Simulation summary

Task: estimate the PBEsol result for triclinic MgIn2Se2S2 (space group P1).
Answer: total (electronic + ionic) dielectric constant 9.4